First-principles data

LDA gives FeCoMnNi (Pmmm) (+1% uniaxial strain along [100]) a calculated band gap of 0.00 eV.
LDA (VWN) predicts that intermetallic ZrCo2Sn (No. 225) (on the lattice of TiCo2Sn) has a calculated band gap of 0.00 eV.
PBE gives a sheet of HfSnS4 a calculated band gap of 0.35 eV.
GW (G₀W₀@LDA) predicts that SiC (F-43m) (on the lattice of GeC) has a calculated band gap of 2.23 eV. In experiments on unstrained SiC (β (cubic, 3C), F-43m), the band gap is 2.3 eV.
B3PW91 gives ordered Cd0.5Hg0.5Te (No. 160) a calculated band gap of 0.53 eV.
PBE+U predicts that Pb2HfTiO6 (Fm-3m) (+2.25% biaxial strain in the (001) plane, other dimensions held) has a calculated band gap of 2.32 eV.
HSE06@PBE predicts that Cd4ZnTe5 (Imm2) has a calculated band gap of 1.43 eV. In the lab, Cd0.8Zn0.2Te (alloy, F-43m) shows an optical gap of 1.57 eV (300 K, transmission cut-on energy, optical transmission).
HSE03 predicts that Ge2N2O (Cmc21) (+3% biaxial strain in the (001) plane, other dimensions held) has a calculated band gap of 3.22 eV.